Calculations on Ba1 F7 Mg1 Sc1(12-1) (P2$_{1}$/c, monoclinic) with r²SCAN+U yield a surface energy of 0.55 J m-2.
Calculations on LiY12Co6 (Im-3) with r2SCAN (remark: the magnetic order is undecided) yield a magnetic moment of 0.01 μB per atom.
Calculations on InMoO4 (Cmmm) with r²SCAN+U yield a mean free path at which the normalized cumulative κ$_{ph}$ reaches 0.5 at 300 K in r²SCAN+U BTE calculations of 20.4 nm, a relative weight of four-phonon processes in the scattering of heat-conducting phonons at 300 K (r2SCAN+U Boltzmann transport) of 9.3 % and a proportion of r2SCAN+U κ$_{lat}$ remaining with grain-boundary scattering in 50 nm grains at 300 K of 62.6 %.
With HSE06, we obtain for In1 Mg2 O6 Sb1 (R3, rhombohedral) a theoretical smallest direct gap of 4.27 eV, a calculated density of 5.67 g/cc and an energy above the convex hull of competing phases of -3 meV atom⁻¹. In experiments on In1 Mg2 O6 Sb1 (rhombohedral Mg3TeO6 type, R-3), the density is 5.43 g/cm³ (X-ray density).
With r2SCAN, we obtain for Co3N (P6322) a ΔE$_{f}$ of 0.17 eV atom⁻¹.
With r²SCAN+rVV10, we obtain for CdIn2Se4 (P-42m) a shear modulus μ of 17 GPa and a Young's modulus of elasticity of 44 GPa.
Calculations on NaY(SeO3)2 (Pna21) with HSE06 yield a theoretical E$_{gap}$ of 5.67 eV.
With TASK, we obtain for Li4 O5 W1 (I4, tetragonal) a theoretical E$_{g}$^dir − E$_{g}$ (TASK) of 0.07 eV.
With HSE06, we obtain for Cd5SeS4 (R3m) a theoretical E$_{gap}$ of 1.71 eV.
With r²SCAN+rVV10 with independent particles and HSE06's gap, we obtain for Sr2Cu2CoO2Se2 (I4/mmm) (gap: HSE06, wavelength: 193, thickness: 500) a variation of the optical absorption onset with polarisation of 0.41 eV, an absorption coefficient at 193 nm of 81.84 per μm, a theoretical maximum solar cell efficiency for a film 500 nm thick of 13.7 % and an IPA optical dielectric constant of 6.34.
With r2SCAN, we obtain for Ca1 Mg2 Sb2 (P-3m1, trigonal) a lattice thermal conductivity along the most conductive direction at 300 K (BTE, r2SCAN) of 5.58 W/(m K).
With isotropic Eliashberg theory in r²SCAN, we obtain for Ga4Se3S2 (C2/m) an isotropic Eliashberg T$_{c}$ of 1.9 K.